First-principles data

According to HISS+SOC, La2Cu2AlGa5 [Amm2] (ε = +2.4% along [001], all other strain components zero) has a calculated energy band gap of 0.0 eV.
According to HSE, Pt6AlIn [P4/mmm] (P4/mmm order with 67% unlike pairs) has a calculated energy band gap of 0.0 eV.
According to DFT-LDA, NiZn2Cu4 [R3m] (on the lattice of NiAg2Cu4) has a calculated energy band gap of 0.0 eV.
According to rSCAN, PtPdGeSi [Pm] (ε = +2% along [001], all other strain components zero) has a calculated energy band gap of 0.0 eV.